First-principles data

| Formula | Space group | Case | lab value | Method | Remark | Result |
|---|---|---|---|---|---|---|
| Pt5Cd2AlSi7 | Imm2, orthorhombic | - | - | r2SCAN | - | shear modulus G 34 GPa; E-modulus 96 GPa |
| scheelite YLF | - | - | density 3.99 g/cm³ (scheelite, 300 K) | rVV10 | - | theoretical density 3.91 g/cm³ |
| copper niobate | C2/c, monoclinic | - | CuNb2O6 (phase not stated): density 5.6 g/cm³ | HSE06 | - | calculated direct band gap 3.79 eV; theoretical density 5.13 g/cm³; energy above the convex hull of competing phases 26 meV atom⁻¹ |
| RaBe2As2 | I4/mmm, tetragonal | - | - | r2SCANh | - | net spin moment 0.00 μB/atom |
| beta-gallium(II) sulfide | - | - | smallest direct gap 2.8 eV (298 K, approximate one-photon absorption edge), band gap 2.5 eV | HSE06 | - | calculated direct band gap 2.86 eV; calculated band gap including spin-orbit coupling 2.55 eV |
| rocksaline MgWN2 | - | - | - | r2SCAN+rVV10, harmonic | - | lowest optical phonon frequency ω_opt(Γ) in r2SCAN (< 0 if imaginary) 94 cm^-1; ω_max(Γ) (r2SCAN, no LO-TO splitting) 812 cm^-1; lowest cell-doubling phonon frequency (r2SCAN, negative if imaginary) 64 cm^-1; wavenumber of the largest imaginary mode at the r²SCAN level (written as negative, 0 if absent) 0 cm^-1; highest r2SCAN phonon frequency 812 cm^-1; average phonon frequency ⟨ω⟩ calculated with r2SCAN 450 cm^-1 |
| Ba24Zr3TcO31F | P4mm, tetragonal | - | - | r2SCAN | the magnetic order is undecided | maximum local magnetic moment 2.20 μ_B; net magnetization 0.04 T; energy change from FM to the most stable non-FM ordering 0.0 meV per magnetic atom |
| Y2Zr5O13 | P1, triclinic | V_O | - | the study of a defect (r2SCAN, against HSE06's band edges) | - | O vacancy formation energy under O-poor conditions with the Fermi level at mid-gap -3.51 eV |
| CuHg2GaTe4 | I-42m, tetragonal | - | - | HSE06 | - | calculated direct band gap 0.59 eV |
| Sr2La2Mg2TaSbO12 | R3 | - | - | HSE06 | - | formation energy per atom -2.94 eV/atom |
| Zn2Be5O7 | C2 | - | - | r2SCAN | - | formation energy per atom -2.52 eV/atom |
| cotunnite-type europium(II) fluoride | - | - | - | HSE06 | - | calculated direct band gap 3.16 eV |
| SrSi(BO3)2 | R-3, rhombohedral | - | - | r2SCAN+rVV10 | - | shear modulus G 72 GPa; E-modulus 186 GPa |
| Ni2Ga3 | P3m1 | neutral Ni vacancy | - | r2SCAN | - | total magnetic moment difference (cell with one vacancy minus perfect cell) 0.00 μ_B |
| Cs2K2MgIn2As4 | Pban, orthorhombic | - | - | r2SCAN+rVV10 | - | shear modulus G 14 GPa; E-modulus 36 GPa |
| Mo3Te3S | R-3, rhombohedral | - | - | r2SCAN | - | net spin moment 0.00 μB/atom |
| pyrochlore Y2Ti2O7 | Fd-3m | (331) surface | - | r2SCAN | - | E_surf 1.23 J/m2 |
| Zr2Ni6Rh | C2/m, monoclinic | (021) surface | - | r2SCAN | - | E_surf 2.33 J/m2 |
| NO2 | P21 | - | - | r2SCAN+rVV10 | - | calculated direct band gap 2.11 eV |
| Rh3BO6 | Pnma, orthorhombic | (110) surface | - | r2SCAN | - | E_surf 1.57 J/m2 |
| NbGaSi | Fdd2, orthorhombic | (110) surface | - | r2SCAN | on (110), with the saddle 0.20 eV below the gas | r2SCAN activation energy for H2 dissociation from the gas phase 0 eV |
| chalcopyrite magnesium silicon nitride | - | - | MgSiN2 (Pna21): band gap 5.6 eV (X-ray emission and absorption) | HSE06 | - | calculated bandgap 4.74 eV |
| Sr5As2O8 | Pmn21, orthorhombic | - | - | HSE06 | - | volume per atom 18.1 Å³/atom |
| Cu2SiSe3 | Imm2, orthorhombic | - | - | r2SCAN+rVV10 | - | bulk modulus K 76 GPa |
| Ru4SnGe2Si | P1 | (011) surface | - | r2SCAN | - | E_surf 1.75 J/m2 |
| Zr3Ag2Al | P4/mmm | - | - | r2SCAN | - | theoretical density 7.34 g/cm³; energy above the convex hull of competing phases 79 meV atom⁻¹; crystal binding energy relative to isolated atoms 4.59 eV/atom; density of states at the Fermi level 0.81 per eV per atom |
| PbSi2O5 | Pnma, orthorhombic | - | - | r2SCAN | - | theoretical density 4.88 g/cm³; energy above the convex hull of competing phases 37 meV atom⁻¹; crystal binding energy relative to isolated atoms 5.87 eV/atom |
| Ru7IrB16 | Imm2, orthorhombic | - | - | r2SCAN | - | theoretical density 8.23 g/cm³; energy above the convex hull of competing phases 8 meV atom⁻¹; crystal binding energy relative to isolated atoms 6.55 eV/atom; density of states at the Fermi level 0.23 per eV per atom |
| TaSbO5 | Cc, monoclinic | - | - | r2SCAN | - | net spin moment 0.00 μB/atom |
| Hg3CdIn3Ga3Sn4P14 | C2, monoclinic | - | - | DD-r2SCANH with spin-orbit coupling | - | energy by which the lowest direct gap exceeds the band gap with the DD-r2SCANH functional 0.00 eV |
| ordered Hf0.5Ti0.5C | R-3m, rhombohedral | - | - | r2SCAN | - | bulk modulus K 250 GPa |
| ZnInAsTe | Cc | - | - | HSE06 | - | calculated bandgap 1.24 eV |